LiTlS (P4/nmm) by HSE (remark: doubtful: it includes the strain energy of another functional's geometry) => E_form -0.86 eV atom⁻¹
CaMgH2N2 (Pnnm) by GGA-PBEsol => E_form -0.69 eV atom⁻¹
Sr2Mg2Au2Si3Ge (C2) by PET-OMat-S (machine-learned potential) => E_form -0.50 eV atom⁻¹
CoNi2Cu (R-3m) by GGA-PBEsol => E_form 0.02 eV atom⁻¹